Simulation summary

According to GGA-PBEsol, the (010) surface of Cu2SiS2Se (space group Imm2) (5.5 Å film) has an electron affinity (EA) of 4.20 eV.